DFT results

When the (100) surface of BaSrTiO4 (I4mm) (5.9 Å film) is calculated with DFT (PBE), the electron affinity χ is 1.74 eV.
When the (100) surface of ZrTiO4 (I-4m2) (5.8 Å film) is calculated with r2SCAN+D3(BJ), the electron affinity χ is 3.86 eV.
When the (1 0 0) facet of cadmium zinc telluride Cd2ZnTe3 (I-4m2, no. 119) (9.0 Å slab) is calculated with DFT (PBEsol), the electron affinity χ is 3.72 eV.
We ran r2SCAN meta-GGA on a (11-20)-oriented ordered Na0.5Li0.5Cl surface (R-3m, no. 166) (11.3 Å slab) and found that its electron affinity χ is 1.22 eV.
When a two-dimensional (2D) nanosheet of Janus SnSSe (3 ML) is calculated with r2SCAN+D3(BJ) (remark: doubtful), the electron affinity χ is 5.05 eV.
We ran r2SCAN meta-GGA on the (001) surface of α-cristobalite SiO2 (P41212) (10.6 Å film) and found that its electron affinity χ is 3.94 eV. In the lab, SiO2 (amorphous) shows an electron affinity of 0.9 eV (300 K, approximate).
We ran HSE06 hybrid DFT on a (11-20)-oriented ordered PbS0.5Te0.5 surface (R-3m, no. 166) (8.7 Å slab) and found that its electron affinity χ is 3.39 eV.
We ran HSE06@PBE on a (11-20)-oriented ordered Sn0.5Ge0.5Se0.5Te0.5 surface (R3m, no. 160) (6.3 Å slab) and found that its electron affinity χ is 4.01 eV.
We ran DFT (PBE) on the (11-20) facet of gallium aluminum phosphide Ga2AlP3 (P3m1, no. 156) (5.8 Å slab) and found that its electron affinity χ is 4.99 eV.
We ran DFT (PBEsol) on a (11-20)-oriented In2CTe surface (R3m, no. 160) (3.9 Å slab) and found that its electron affinity χ is 3.94 eV.
We ran DFT-LDA on a (110) film of Si2N2O (about 9 Å thick, with Sb for the outermost N) and found that its electron affinity χ is 4.43 eV.
We ran DFT-LDA on a (1 0 0)-oriented ordered Cd0.2Hg0.8S surface (Imm2, no. 44) (8.3 Å slab) and found that its electron affinity χ is 5.07 eV.